When a nearest-neighbor Sr$_{\mathrm{Hf}}$–W$_{\mathrm{Hf}}$ pair in monoclinic HfO$_2$ (charge +1, spin 1/2, about C1 symmetry, nucleus: Hf with 7 O at 2.04 to 2.27 Å, 3.89 Å from the atom with the most spin) is calculated with PBEsol on HSE06 geometries (remark: this charge is never the stable one; the isotropic part lacks core polarization), the A$_{iso}$(¹⁷⁷Hf) is 2.56 MHz and the dipolar ¹⁷⁷Hf hyperfine coupling constant T (A∥ = a$_{iso}$ + 2T) is 3.20 MHz. When a nearest-neighbor N$_{\mathrm{O}}$–N$_{\mathrm{O}}$ pair in HfZrO$_4$ (Pc, monoclinic) (polar orthorhombic phase, Hf and Zr in alternate (001) planes, charge -1, spin 1/2, on the O site with 2 Hf and 1 Zr at a mean 2.11 Å and the O site with 2 Hf and 2 Zr at a mean 2.19 Å, about C1 symmetry, nucleus: Hf with 1 N at 2.10 Å and 6 O at 2.11 to 2.25 Å, 2.1 Å from the atom with the most spin) is calculated with PBEsol on HSE06 geometries (remark: this charge is never the stable one; the isotropic part lacks core polarization), the A$_{iso}$(¹⁷⁷Hf) is -21.2 MHz and the dipolar ¹⁷⁷Hf hyperfine coupling constant T (A∥ = a$_{iso}$ + 2T) is 0.54 MHz.